- VNaO₂ in C2/m: r2SCAN+U V 3d orbital occupancy per atom 3.1, centroid of the occupied V 3d PDOS (E_VBM = 0) -2.47 eV, O 2p orbital occupancy per atom 5.1, centroid of the occupied O 2p PDOS (E_VBM = 0) -4.23 eV